First-principles data

Calculations on a surface W atom (bonded to 10 W, and to Cl of the adsorbate; level with the adsorbate-free surface's top heavy atom; one of 2 alike) beside reacted HCl (split into Cl (on W) and H (on W)) on bare W(110) (coverage 0.88 per nm²) with r2SCAN on r2SCAN+rVV10 geometries (remark: other products may be lower) yield a W Bader charge (ground state) of 0.16 e, a Bader atomic charge q(W) in the core-hole final state, hole charge counted of -0.41 e and a range (max − min) of W 4f7/2 shifts over like atoms in the initial-state approximation of 0.09 eV.